Calculated properties

Compound & Space group & Case & Theory & Remark & Formation energy [eV/atom] \\
\hline
ordered Mg1.5Cd0.5TaPd9 & I4mm, No. 107 & - & r²SCAN+D3(BJ)-ATM & doubtful: it includes the strain energy of another functional's geometry & -0.5 \\
Y3Ru2Ge4 & C2/m, No. 12 & - & N12 & doubtful: it includes the strain energy of another functional's geometry & -0.8 \\
scheelite LuNbO4 & I41/a & - & r²SCAN & - & -3.4 \\
Cu2MoSe4 & I-42m & sheet, 1 layer & optPBE-vdW & doubtful: it includes the strain energy of another functional's geometry & -0.2 \\
ordered Hf0.5Ti0.5S0.25Se1.75 & P3m1, No. 156 & - & r²SCAN+D3(BJ) & - & -1.5 \\
Ta4Mo3 & R-3m & - & HSE06 & doubtful: it includes the strain energy of another functional's geometry & -0.2 \\
ordered Mg0.5Cd0.5S0.5Te0.25Se0.25 & Pm, No. 6 & - & PBEsol & - & -0.9 \\
Y2Se3 & C2/c & - & HSE06 & - & -2.2 \\
ordered In0.2Ga0.2Al0.6P & Imm2, No. 44 & - & LDA & doubtful: it includes the strain energy of another functional's geometry & -0.5 \\
Sc3Co2Zn & P4/mmm, No. 123 & - & r²SCAN & doubtful: it includes the strain energy of another functional's geometry & -0.3 \\
Pb4CdTe5 & C2/m, No. 12 & - & vdW-DF & doubtful: it includes the strain energy of another functional's geometry & -0.4 \\
Ca4RhAg3 & R-3m, No. 166 & - & PET-OMAD-S (machine-learned potential) & - & -0.3 \\
Sc5SiSe2S2 & C2/m, No. 12 & - & SCAN & doubtful: it includes the strain energy of another functional's geometry & -1.8 \\
LaScLu2S6 & Pmn21, No. 31 & - & PET-OMAD-S (machine-learned potential) & - & -1.9 \\
Co3Cu & Pmmn & - & LDA & doubtful: it includes the strain energy of another functional's geometry & 0.1 \\
RhPtCu4 & P4/mmm, No. 123 & - & SCAN+rVV10 & doubtful: it includes the strain energy of another functional's geometry & 0.0 \\
Mg2ZrTiO6 & R3 & - & TPSS & doubtful: it includes the strain energy of another functional's geometry & -3.1 \\
Hf5NbRu4 & P4/mmm, No. 123 & - & PBEsol & - & -0.6 \\
PtRhNiAl3 & I4/mmm, No. 139 & - & optB88-vdW & - & -0.9 \\
Ta3NbCo4P4 & Pm & - & r²SCAN & - & -0.8 \\
ordered Nb2CSi0.5Ge0.5 & P-6m2, No. 187 & - & r²SCAN & - & -0.6 \\
Nb2Te & P4/nmm, No. 129 & - & rev-vdW-DF2 & doubtful: it includes the strain energy of another functional's geometry & -0.2 \\
Zr3N & R-3c, No. 167 & - & r²SCAN & - & -1.0 \\
VSiGe & P3212, No. 153 & - & r²SCAN & - & -0.3 \\
MnRuNiAl & F-43m, No. 216 & - & r²SCAN & - & -0.5 \\
La4NiPd3Zn2 & Cm & - & MACE-MPA-0 (machine-learned potential) & - & -0.6 \\
Ag3AuCu2Ga4 & Amm2, No. 38 & - & r²SCAN+SOC & doubtful: it includes the strain energy of another functional's geometry & 0.0 \\
Rh8Pd & I4/mmm, No. 139 & - & PBEsol & - & 0.0 \\
Pt2Ag3 & I4/mmm & - & r²SCAN & - & 0.0 \\
Sc2Zr3C4 & C2/m & - & r²SCAN+SOC & doubtful: it includes the strain energy of another functional's geometry & -0.9 \\
ordered Ba0.5Ca0.5As & P-6m2, No. 187 & - & rev-vdW-DF2 & doubtful: it includes the strain energy of another functional's geometry & -1.1 \\
TiTa2Nb2 & C2/m, No. 12 & - & LDA & doubtful: it includes the strain energy of another functional's geometry & 0.0 \\